1. TaF5 adsorbed on the clean anatase TiO2(101) surface, molecular adsorption, coverage 0.86 nm⁻²: RPBE-D3//r2SCAN+rVV10 (remark: not checked against measurements; counts from the monomer, though the vapour can be largely dimers) adsorption energy (negative if bound) -1.56 eV
2. fluorine-doped silicate glass (SiOF) with 7 at% F (Si36F8O68 supercell), reaction Si-O + NH3 → Si-NH2 + H-O of one molecule with one Si-O bond, single reaction site chosen for low ETS and low E_product, 1.63 Å bond, first shell of attacked Si: 4 O, of leaving O: 2 Si, θ(Si–O–Si) = 123°: rev-vdW-DF2 on r2SCAN+rVV10 geometries (remark: not checked against measurements; the glass is a bond-switching model; other bonds change too) reactant complex energy with respect to the isolated molecule and the empty glass -0.44 eV
3. Zn-doped GaN (P63mc, 2.08% of Ga sites substituted, 9.2×10²⁰ cm⁻³), neutral dopants in a periodic supercell, undoped r2SCAN lattice parameters, without SOC: LAK on r2SCAN geometries (remark: not checked against measurements) M_rms·V_cell for dopant scattering of holes (q = 0.61 Å⁻¹, states 0.17 eV from Ev) 59 eV Å³
4. gaseous [V(SMe)4]2: PBE0-D3(BJ) (remark: a ground state's spin is unsure) min. d(V-S) (central atom–ligand) 2.229 Å, longest V–S coordination distance at the V center 2.648 Å, intrinsic atomic orbital charge on the central V 0.87 e, Bader charge of the central V atom 1.60 e, interatomic distance between the two central atoms 3.099 Å
5. amorphous In-Ga-Zn oxide (In:Ga:Zn = 1:3:2), Zn atom (neighbours O at 1.89, 1.92 and 2.09 Å; nearest metal Ga at 2.92 Å; 2.3 Å from the defect) at an O vacancy (charge +1; the missing O was bonded to 2 In and 2 Zn; nearest metals In at 1.9 Å, In at 2.3 Å, Zn at 2.3 Å, Zn at 2.4 Å and Zn at 3.4 Å): r²SCAN (remark: a learned potential made the glass; this form is never the stable one in HSE06) l = 0 component of the spin population in the atom's PAW augmentation sphere 0.016 electrons, p-projected spin density integrated over the atomic PAW sphere 0.015 electrons, nd↑ − nd↓ in the atom's PAW sphere 0.007 electrons
6. atomic Cl adsorbed on Si-terminated ZrSi2(021) (axes c < a < b): detailed balance with unit sticking on RPBE//rev-vdW-DF2 (remark: the same calculation in rev-vdW-DF2 missed its lab check on binding energies) log10 of the rate constant for desorption in s⁻¹ at 200 °C -21.7, log10 of the rate constant for desorption in s⁻¹ at 300 °C -15.4, log10 of the rate constant for desorption in s⁻¹ at 400 °C -11.0
7. adsorbate-free Mo (110) facet, Si atom (in C3H9Si; bonded to 3 C, and to 3 Mo of the surface) of reacted SiMe3Cl (split into C3H9Si (on Mo) and Cl (on Mo)), adsorbed at an areal density of 0.89/nm²: r2SCAN ΔSCF on r2SCAN+rVV10 geometries (remark: its lab check passed, but had no case like this; other products may be lower) Si 2p3/2 core-level binding energy (CLBE, Fermi-level reference, aligned to one measured peak) 99.81 eV
8. first intermediate in the cleavage of the Zr–O bond of the ZrO2 cluster model Zr(OH)2F-OZr(OH)3 by HF2⁻ in water, 3 further explicit waters, etchant at 1 mol/L, a path on which the metal first binds the new group; at this point: with the bond whole and a new group other than water on the metal: B3LYP-D4/C-PCM zirconium–oxygen separation along the bond to the leaving group 2.167 Å
9. CaSi [Cmcm], interstitial Ca: r2SCAN + transition-state theory with r2SCAN vibrations (remark: this method missed its lab check on diffusion in compounds; a lower path may exist; uses lower magnetic states in which it wasn't relaxed) lg D of the migrating defect in the [010] direction (b axis), D in cm² s⁻¹, 300 °C -13.3
10. reaction in which H2O2 oxidises the Ge–Ge bond of the germanium model fragment GeHF2-GeH3 in an aqueous medium, reactants plus 3 explicit H2O, etchant conc. 1 M, multistep oxidative route: r2SCAN-D4/SMD//B3LYP-D4 (remark: this method missed its lab check; ωB97M-V's barriers for Ge and SiGe are far above those from measured etch rates) Gibbs energy of activation at 25 °C taken as the largest increase from the reactants or any preceding minimum 68.7 kJ/mol, log10 of the Eyring rate constant per bond (s⁻¹) at 25 °C and 1 M etchant 0.8
11. amorphous In-Zn oxide (In:Zn = 1:5), O atom (bonded to 1 In and 3 Zn at 1.94 to 2.42 Å), defect-free, quenched sample 1: r2SCAN with semicore states (remark: such values missed their lab check; a learned potential made the glass) C_Q(¹⁷O) 3.93 MHz
12. amorphous InGaZnO4 of low density (5.24 g/cm³), Zn atom (bonded to 4 O; 3.84 Å from the defect) at an O vacancy (charge +2; the missing O was bonded to 2 In and 1 Ga; nearest metals In at 2.4 Å, Ga at 2.5 Å, In at 2.6 Å, Ga at 3.2 Å and In at 3.4 Å): r²SCAN (remark: not checked against measurements; a learned potential made the glass; without the cell's charged background, about 0.2 eV higher per unit of positive charge; with the core hole its sign may differ) initial-state contribution to the Zn 1s binding energy shift from the average over Zn atoms in the defect-free film 0.43 eV, Zn 1s BE shift (initial state only, same atom, defective minus pristine) 0.44 eV